Computed values

compound & symmetry & system & functional & remark & result \\
\hline
titanium aluminide & P4/mmm, tetragonal & interstitial B (B$_{\mathrm{i}}$) diffusion, along the slowest direction, in the (001) plane & RPBE + harmonic transition-state theory on rescaled r2SCAN geometries and vibrations & not checked against measurements; run without spin, though r2SCAN would give the crystal moments & base-10 logarithm of the diffusivity D (m²/s) at 100 °C -33.2; base-10 logarithm of the diffusivity D (m²/s) at 400 °C -20.8; base-10 logarithm of the diffusivity D (m²/s) at 800 °C -15.0; effective activation energy of diffusivity, −k$_B$ d(ln D)/d(1/T), at 400 °C 2.07 eV; log10 of the diffusion pre-exponential factor D$_0$ (m²/s) at 400 °C -5.3 \\
molybdenum & Im$\bar{3}$m, cubic & interstitial F (F$_{\mathrm{i}}$) diffusion & PBEsol + harmonic transition-state theory on rescaled r2SCAN geometries and vibrations & not checked against measurements; most of the impurity would be trapped at vacancies, so a measured diffusivity would be lower & base-10 logarithm of the diffusivity D (m²/s) at 100 °C -9.9; base-10 logarithm of the diffusivity D (m²/s) at 400 °C -8.6; base-10 logarithm of the diffusivity D (m²/s) at 800 °C -8.0; effective activation energy of diffusivity, −k$_B$ d(ln D)/d(1/T), at 400 °C 0.21 eV; log10 of the diffusion pre-exponential factor D$_0$ (m²/s) at 400 °C -7.0 \\
copper dialuminide & I4/mcm, tetragonal & interstitial H (H$_{\mathrm{i}}$) diffusion, (001) in-plane diffusion, the slowest direction, tunnelling not included & RPBE + harmonic transition-state theory on rescaled r2SCAN geometries and vibrations & not checked against measurements; in at least one functional the barrier is too small to resolve; rough, as the barrier is comparable to kT & base-10 logarithm of the diffusivity D (m²/s) at 100 °C -12.6; base-10 logarithm of the diffusivity D (m²/s) at 400 °C -9.8; base-10 logarithm of the diffusivity D (m²/s) at 800 °C -8.6; effective activation energy of diffusivity, −k$_B$ d(ln D)/d(1/T), at 400 °C 0.46 eV; log10 of the diffusion pre-exponential factor D$_0$ (m²/s) at 400 °C -6.4 \\
one additional O atom incorporated in an amorphous Ta$_{50}$Si$_{20}$N$_{30}$ matrix & - & ensemble average over cells, tunneling effects ignored & PBEsol + harmonic transition-state theory on rescaled r2SCAN geometries and vibrations & not checked against measurements; the glass itself settled at a site, which makes this unsure; for H in metallic glasses such barriers are mostly above the measured ones; a learned potential made the glass; may be off by several orders of magnitude & lg(D/(m²·s⁻¹)) at 25 °C -43.3; lg(D/(m²·s⁻¹)) at 100 °C -35.9; lg(D/(m²·s⁻¹)) at 400 °C -22.9 \\
ruthenium aluminide & Pm$\bar{3}$m, cubic & interstitial O (O$_{\mathrm{i}}$) diffusion & r2SCAN + harmonic transition-state theory & not checked against measurements & base-10 logarithm of the diffusivity D (m²/s) at 100 °C -29.9; base-10 logarithm of the diffusivity D (m²/s) at 400 °C -19.3; base-10 logarithm of the diffusivity D (m²/s) at 800 °C -14.4; effective activation energy of diffusivity, −k$_B$ d(ln D)/d(1/T), at 400 °C 1.75 eV; log10 of the diffusion pre-exponential factor D$_0$ (m²/s) at 400 °C -6.2 \\
nickel monoaluminide & Pm$\bar{3}$m, cubic & interstitial S (S$_{\mathrm{i}}$) diffusion & RPBE + harmonic transition-state theory on rescaled r2SCAN geometries and vibrations & not checked against measurements; the small cell strains the saddle, raising its energy; most of the impurity would be trapped at vacancies, so a measured diffusivity would be lower & base-10 logarithm of the diffusivity D (m²/s) at 100 °C -12.2; base-10 logarithm of the diffusivity D (m²/s) at 400 °C -10.0; base-10 logarithm of the diffusivity D (m²/s) at 800 °C -9.0; effective activation energy of diffusivity, −k$_B$ d(ln D)/d(1/T), at 400 °C 0.36 eV; log10 of the diffusion pre-exponential factor D$_0$ (m²/s) at 400 °C -7.3 \\
purple plague & Fm$\bar{3}$m, cubic & interstitial F (F$_{\mathrm{i}}$) diffusion & r2SCAN + harmonic transition-state theory & not checked against measurements; the barrier differs much at the rougher settings that chose the path; in at least one functional the barrier is too small to resolve & base-10 logarithm of the diffusivity D (m²/s) at 100 °C -9.6; base-10 logarithm of the diffusivity D (m²/s) at 400 °C -8.4; base-10 logarithm of the diffusivity D (m²/s) at 800 °C -7.8; effective activation energy of diffusivity, −k$_B$ d(ln D)/d(1/T), at 400 °C 0.19 eV; log10 of the diffusion pre-exponential factor D$_0$ (m²/s) at 400 °C -6.9 \\
Al1 Sc1 & Pm$\bar{3}$m, cubic & interstitial Cl (Cl$_{\mathrm{i}}$) diffusion & RPBE + harmonic transition-state theory on rescaled r2SCAN geometries and vibrations & not checked against measurements; most of the impurity would be trapped at vacancies, so a measured diffusivity would be lower & base-10 logarithm of the diffusivity D (m²/s) at 100 °C -21.8; base-10 logarithm of the diffusivity D (m²/s) at 400 °C -14.8; base-10 logarithm of the diffusivity D (m²/s) at 800 °C -11.6; effective activation energy of diffusivity, −k$_B$ d(ln D)/d(1/T), at 400 °C 1.15 eV; log10 of the diffusion pre-exponential factor D$_0$ (m²/s) at 400 °C -6.2 \\
MoP & P-6m2 & H migration by the interstitial mechanism, no tunneling, in the slowest direction, within the (001) plane & r2SCAN+rVV10 + harmonic transition-state theory on rescaled r2SCAN geometries and vibrations & not checked against measurements & base-10 logarithm of the diffusivity D (m²/s) at 100 °C -29.8; base-10 logarithm of the diffusivity D (m²/s) at 400 °C -19.1; base-10 logarithm of the diffusivity D (m²/s) at 800 °C -14.1; effective activation energy of diffusivity, −k$_B$ d(ln D)/d(1/T), at 400 °C 1.79 eV; log10 of the diffusion pre-exponential factor D$_0$ (m²/s) at 400 °C -5.7 \\
palladium silicide & P$\bar{6}$2m, hexagonal & interstitial H (H$_{\mathrm{i}}$) diffusion, over-barrier hopping only, along the fastest axis, (001) in-plane & PBEsol + harmonic transition-state theory on rescaled r2SCAN geometries and vibrations & not checked against measurements & base-10 logarithm of the diffusivity D (m²/s) at 100 °C -8.9; base-10 logarithm of the diffusivity D (m²/s) at 400 °C -8.1; base-10 logarithm of the diffusivity D (m²/s) at 800 °C -7.8; effective activation energy of diffusivity, −k$_B$ d(ln D)/d(1/T), at 400 °C 0.13 eV; log10 of the diffusion pre-exponential factor D$_0$ (m²/s) at 400 °C -7.2 \\
titanium disilicide & Cmcm, orthorhombic & interstitial F (F$_{\mathrm{i}}$) diffusion, along [010], the slowest diffusion direction & PBEsol + harmonic transition-state theory on rescaled r2SCAN geometries and vibrations & not checked against measurements; most of the impurity would be trapped at vacancies, so a measured diffusivity would be lower & base-10 logarithm of the diffusivity D (m²/s) at 100 °C -13.3; base-10 logarithm of the diffusivity D (m²/s) at 400 °C -10.0; base-10 logarithm of the diffusivity D (m²/s) at 800 °C -8.6; effective activation energy of diffusivity, −k$_B$ d(ln D)/d(1/T), at 400 °C 0.53 eV; log10 of the diffusion pre-exponential factor D$_0$ (m²/s) at 400 °C -6.1 \\
tantalum disilicide & P6$_2$22, hexagonal & interstitial F (F$_{\mathrm{i}}$) diffusion, highest-D direction, nearly independent of orientation & PBEsol + harmonic transition-state theory on rescaled r2SCAN geometries and vibrations & not checked against measurements; most of the impurity would be trapped at vacancies, so a measured diffusivity would be lower & base-10 logarithm of the diffusivity D (m²/s) at 100 °C -13.2; base-10 logarithm of the diffusivity D (m²/s) at 400 °C -10.4; base-10 logarithm of the diffusivity D (m²/s) at 800 °C -9.0; effective activation energy of diffusivity, −k$_B$ d(ln D)/d(1/T), at 400 °C 0.48 eV; log10 of the diffusion pre-exponential factor D$_0$ (m²/s) at 400 °C -6.8 \\
ruthenium monosilicide & Pm$\bar{3}$m, cubic & interstitial S (S$_{\mathrm{i}}$) diffusion & r2SCAN + harmonic transition-state theory & not checked against measurements; the small cell strains the interstitial, raising its energy; the small cell strains the saddle, raising its energy; most of the impurity would be trapped at vacancies, so a measured diffusivity would be lower & base-10 logarithm of the diffusivity D (m²/s) at 100 °C -21.6; base-10 logarithm of the diffusivity D (m²/s) at 400 °C -15.1; base-10 logarithm of the diffusivity D (m²/s) at 800 °C -12.1; effective activation energy of diffusivity, −k$_B$ d(ln D)/d(1/T), at 400 °C 1.08 eV; log10 of the diffusion pre-exponential factor D$_0$ (m²/s) at 400 °C -7.0 \\
tantalum nitride & P$\bar{6}$m2, hexagonal & interstitial C (C$_{\mathrm{i}}$) diffusion, in its stable configuration C displaces N and occupies its site, in the direction of fastest diffusion, which lies in the (001) plane & r2SCAN+rVV10 + harmonic transition-state theory on rescaled r2SCAN geometries and vibrations & not checked against measurements; a lower path may have been missed; most of the impurity would be trapped at vacancies, so a measured diffusivity would be lower & base-10 logarithm of the diffusivity D (m²/s) at 100 °C -42.3; base-10 logarithm of the diffusivity D (m²/s) at 400 °C -26.4; base-10 logarithm of the diffusivity D (m²/s) at 800 °C -19.1; effective activation energy of diffusivity, −k$_B$ d(ln D)/d(1/T), at 400 °C 2.64 eV; log10 of the diffusion pre-exponential factor D$_0$ (m²/s) at 400 °C -6.7 \\
iridium & Fm$\bar{3}$m, cubic & interstitial P (P$_{\mathrm{i}}$) diffusion & r2SCAN+rVV10 + harmonic transition-state theory on rescaled r2SCAN geometries and vibrations & not checked against measurements; the small cell strains the interstitial, raising its energy; the small cell strains the saddle, raising its energy; most of the impurity would be trapped at vacancies, so a measured diffusivity would be lower & base-10 logarithm of the diffusivity D (m²/s) at 100 °C -37.3; base-10 logarithm of the diffusivity D (m²/s) at 400 °C -23.4; base-10 logarithm of the diffusivity D (m²/s) at 800 °C -17.0; effective activation energy of diffusivity, −k$_B$ d(ln D)/d(1/T), at 400 °C 2.31 eV; log10 of the diffusion pre-exponential factor D$_0$ (m²/s) at 400 °C -6.1 \\
dititanium nitride & P4$_2$/mnm, tetragonal & interstitial C (C$_{\mathrm{i}}$) diffusion, at rest C takes a site of N and pushes that atom out, in the slowest direction, within the (001) plane & PBEsol + harmonic transition-state theory on rescaled r2SCAN geometries and vibrations & not checked against measurements; the lowest interstitial has a host atom off its site, which may take a high barrier to reach; in the undisturbed crystal it would dissolve less, bind to vacancies much more strongly and perhaps move faster; reaching this path from the most stable site may cost more & base-10 logarithm of the diffusivity D (m²/s) at 100 °C -47.0; base-10 logarithm of the diffusivity D (m²/s) at 400 °C -29.4; base-10 logarithm of the diffusivity D (m²/s) at 800 °C -21.3; effective activation energy of diffusivity, −k$_B$ d(ln D)/d(1/T), at 400 °C 2.90 eV; log10 of the diffusion pre-exponential factor D$_0$ (m²/s) at 400 °C -7.7 \\
an extra F atom in amorphous TaN & - & mean over cells, no tunneling & PBEsol + harmonic transition-state theory on rescaled r2SCAN geometries and vibrations & not checked against measurements; an unconverged hop may be higher; leaves out a cell with no converged saddle; for H in metallic glasses such barriers are mostly above the measured ones; a learned potential made the glass; may be off by several orders of magnitude & lg(D/(m²·s⁻¹)) at 25 °C -52.9; lg(D/(m²·s⁻¹)) at 100 °C -43.6; lg(D/(m²·s⁻¹)) at 400 °C -27.1 \\
Al1 Ir1 & Pm$\bar{3}$m, cubic & interstitial S (S$_{\mathrm{i}}$) diffusion & r2SCAN + harmonic transition-state theory & not checked against measurements; the real crystal is probably full of vacancies, unlike this ideal one; the small cell strains the interstitial, raising its energy; the small cell strains the saddle, raising its energy; most of the impurity would be trapped at vacancies, so a measured diffusivity would be lower & base-10 logarithm of the diffusivity D (m²/s) at 100 °C -17.5; base-10 logarithm of the diffusivity D (m²/s) at 400 °C -12.9; base-10 logarithm of the diffusivity D (m²/s) at 800 °C -10.8; effective activation energy of diffusivity, −k$_B$ d(ln D)/d(1/T), at 400 °C 0.77 eV; log10 of the diffusion pre-exponential factor D$_0$ (m²/s) at 400 °C -7.2 \\
hafnium & P6$_3$/mmc, hexagonal & interstitial O (O$_{\mathrm{i}}$) diffusion, highest-D direction, nearly independent of orientation & RPBE + harmonic transition-state theory on rescaled r2SCAN geometries and vibrations & the same calculation in r2SCAN missed its lab check on diffusivities & base-10 logarithm of the diffusivity D (m²/s) at 100 °C -31.5; base-10 logarithm of the diffusivity D (m²/s) at 400 °C -20.2; base-10 logarithm of the diffusivity D (m²/s) at 800 °C -15.0; effective activation energy of diffusivity, −k$_B$ d(ln D)/d(1/T), at 400 °C 1.88 eV; log10 of the diffusion pre-exponential factor D$_0$ (m²/s) at 400 °C -6.2 \\
Nb2N & P-31m & H migration by the interstitial mechanism, no tunneling, in the fastest direction, within the (001) plane & r2SCAN + harmonic transition-state theory & not checked against measurements; reaching this path from the most stable site may cost more & base-10 logarithm of the diffusivity D (m²/s) at 100 °C -14.2; base-10 logarithm of the diffusivity D (m²/s) at 400 °C -10.7; base-10 logarithm of the diffusivity D (m²/s) at 800 °C -9.1; effective activation energy of diffusivity, −k$_B$ d(ln D)/d(1/T), at 400 °C 0.57 eV; log10 of the diffusion pre-exponential factor D$_0$ (m²/s) at 400 °C -6.4 \\
rhodium aluminide & Pm$\bar{3}$m, cubic & interstitial Cl (Cl$_{\mathrm{i}}$) diffusion & PBEsol + harmonic transition-state theory on rescaled r2SCAN geometries and vibrations & not checked against measurements; the small cell strains the interstitial, raising its energy; the small cell strains the saddle, raising its energy; most of the impurity would be trapped at vacancies, so a measured diffusivity would be lower & base-10 logarithm of the diffusivity D (m²/s) at 100 °C -11.9; base-10 logarithm of the diffusivity D (m²/s) at 400 °C -9.7; base-10 logarithm of the diffusivity D (m²/s) at 800 °C -8.7; effective activation energy of diffusivity, −k$_B$ d(ln D)/d(1/T), at 400 °C 0.37 eV; log10 of the diffusion pre-exponential factor D$_0$ (m²/s) at 400 °C -6.9 \\
an extra O atom in amorphous Mo2C & - & mean over cells, no tunneling & r2SCAN + harmonic transition-state theory & not checked against measurements; for H in metallic glasses such barriers are mostly above the measured ones; a learned potential made the glass; may be off by several orders of magnitude & lg(D/(m²·s⁻¹)) at 25 °C -47.0; lg(D/(m²·s⁻¹)) at 100 °C -38.9; lg(D/(m²·s⁻¹)) at 400 °C -24.6 \\
zirconium nitride & Fm$\bar{3}$m, cubic & interstitial Cl (Cl$_{\mathrm{i}}$) diffusion, in its equilibrium configuration Cl kicks out a host N atom and occupies its site & r2SCAN+rVV10 + harmonic transition-state theory on rescaled r2SCAN geometries and vibrations & not checked against measurements; the small cell strains the interstitial, raising its energy; the small cell strains the saddle, raising its energy; most of the impurity would be trapped at vacancies, so a measured diffusivity would be lower & base-10 logarithm of the diffusivity D (m²/s) at 100 °C -37.6; base-10 logarithm of the diffusivity D (m²/s) at 400 °C -24.0; base-10 logarithm of the diffusivity D (m²/s) at 800 °C -17.7; effective activation energy of diffusivity, −k$_B$ d(ln D)/d(1/T), at 400 °C 2.25 eV; log10 of the diffusion pre-exponential factor D$_0$ (m²/s) at 400 °C -7.1 \\
Zr & P63/mmc & O migration by the interstitial mechanism, in the slowest direction, nearly isotropic & RPBE + harmonic transition-state theory on rescaled r2SCAN geometries and vibrations & the same calculation in r2SCAN missed its lab check on diffusivities & base-10 logarithm of the diffusivity D (m²/s) at 100 °C -29.5; base-10 logarithm of the diffusivity D (m²/s) at 400 °C -19.1; base-10 logarithm of the diffusivity D (m²/s) at 800 °C -14.3; effective activation energy of diffusivity, −k$_B$ d(ln D)/d(1/T), at 400 °C 1.73 eV; log10 of the diffusion pre-exponential factor D$_0$ (m²/s) at 400 °C -6.1 \\
CoAl & Pm-3m & F migration by the interstitial mechanism & PBEsol + harmonic transition-state theory on rescaled r2SCAN geometries and vibrations & not checked against measurements; run without spin, though r2SCAN would give the crystal moments; most of the impurity would be trapped at vacancies, so a measured diffusivity would be lower & base-10 logarithm of the diffusivity D (m²/s) at 100 °C -10.2; base-10 logarithm of the diffusivity D (m²/s) at 400 °C -8.8; base-10 logarithm of the diffusivity D (m²/s) at 800 °C -8.1; effective activation energy of diffusivity, −k$_B$ d(ln D)/d(1/T), at 400 °C 0.24 eV; log10 of the diffusion pre-exponential factor D$_0$ (m²/s) at 400 °C -6.9 \\
hafnium nitride & Fm$\bar{3}$m, cubic & interstitial O (O$_{\mathrm{i}}$) diffusion & r2SCAN+rVV10 + harmonic transition-state theory on rescaled r2SCAN geometries and vibrations & not checked against measurements; most of the impurity would be trapped at vacancies, so a measured diffusivity would be lower & base-10 logarithm of the diffusivity D (m²/s) at 100 °C -39.1; base-10 logarithm of the diffusivity D (m²/s) at 400 °C -24.2; base-10 logarithm of the diffusivity D (m²/s) at 800 °C -17.3; effective activation energy of diffusivity, −k$_B$ d(ln D)/d(1/T), at 400 °C 2.48 eV; log10 of the diffusion pre-exponential factor D$_0$ (m²/s) at 400 °C -5.7 \\
ruthenium & P6$_3$/mmc, hexagonal & interstitial C (C$_{\mathrm{i}}$) diffusion, along [001], the fastest diffusion direction & r2SCAN + harmonic transition-state theory & this method missed its lab check on diffusivities & base-10 logarithm of the diffusivity D (m²/s) at 100 °C -26.0; base-10 logarithm of the diffusivity D (m²/s) at 400 °C -17.2; base-10 logarithm of the diffusivity D (m²/s) at 800 °C -13.0; effective activation energy of diffusivity, −k$_B$ d(ln D)/d(1/T), at 400 °C 1.48 eV; log10 of the diffusion pre-exponential factor D$_0$ (m²/s) at 400 °C -6.1 \\
ditantalum nitride & P$\bar{3}$1m, trigonal & interstitial F (F$_{\mathrm{i}}$) diffusion, fast-diffusion direction, parallel to the (001) plane & r2SCAN + harmonic transition-state theory & not checked against measurements; most of the impurity would be trapped at vacancies, so a measured diffusivity would be lower; reaching this path from the most stable site may cost more & base-10 logarithm of the diffusivity D (m²/s) at 100 °C -19.1; base-10 logarithm of the diffusivity D (m²/s) at 400 °C -13.5; base-10 logarithm of the diffusivity D (m²/s) at 800 °C -10.8; effective activation energy of diffusivity, −k$_B$ d(ln D)/d(1/T), at 400 °C 0.94 eV; log10 of the diffusion pre-exponential factor D$_0$ (m²/s) at 400 °C -6.4 \\
niobium trialuminide & I4/mmm, tetragonal & interstitial F (F$_{\mathrm{i}}$) diffusion, fast-diffusion direction, parallel to the (001) plane & PBEsol + harmonic transition-state theory on rescaled r2SCAN geometries and vibrations & not checked against measurements; a lower path may have been missed; the barrier differs much at the rougher settings that chose the path & base-10 logarithm of the diffusivity D (m²/s) at 100 °C -11.7; base-10 logarithm of the diffusivity D (m²/s) at 400 °C -9.4; base-10 logarithm of the diffusivity D (m²/s) at 800 °C -8.3; effective activation energy of diffusivity, −k$_B$ d(ln D)/d(1/T), at 400 °C 0.38 eV; log10 of the diffusion pre-exponential factor D$_0$ (m²/s) at 400 °C -6.5 \\
Al1 Mo3 & Pm$\bar{3}$n, cubic & interstitial O (O$_{\mathrm{i}}$) diffusion & PBEsol + harmonic transition-state theory on rescaled r2SCAN geometries and vibrations & not checked against measurements & base-10 logarithm of the diffusivity D (m²/s) at 100 °C -11.0; base-10 logarithm of the diffusivity D (m²/s) at 400 °C -9.0; base-10 logarithm of the diffusivity D (m²/s) at 800 °C -8.2; effective activation energy of diffusivity, −k$_B$ d(ln D)/d(1/T), at 400 °C 0.32 eV; log10 of the diffusion pre-exponential factor D$_0$ (m²/s) at 400 °C -6.6 \\
silver & Fm$\bar{3}$m, cubic & interstitial H (H$_{\mathrm{i}}$) diffusion, excl. tunneling effects & r2SCAN + harmonic transition-state theory & this method missed its lab check on activation energies & base-10 logarithm of the diffusivity D (m²/s) at 100 °C -9.5; base-10 logarithm of the diffusivity D (m²/s) at 400 °C -8.2; base-10 logarithm of the diffusivity D (m²/s) at 800 °C -7.7; effective activation energy of diffusivity, −k$_B$ d(ln D)/d(1/T), at 400 °C 0.21 eV; log10 of the diffusion pre-exponential factor D$_0$ (m²/s) at 400 °C -6.7 \\
Ta & Im-3m & H migration by the interstitial mechanism, no tunneling & r2SCAN+rVV10 + harmonic transition-state theory on rescaled r2SCAN geometries and vibrations & the same calculation in r2SCAN missed its lab check on activation energies & base-10 logarithm of the diffusivity D (m²/s) at 100 °C -9.2; base-10 logarithm of the diffusivity D (m²/s) at 400 °C -8.1; base-10 logarithm of the diffusivity D (m²/s) at 800 °C -7.5; effective activation energy of diffusivity, −k$_B$ d(ln D)/d(1/T), at 400 °C 0.19 eV; log10 of the diffusion pre-exponential factor D$_0$ (m²/s) at 400 °C -6.7 \\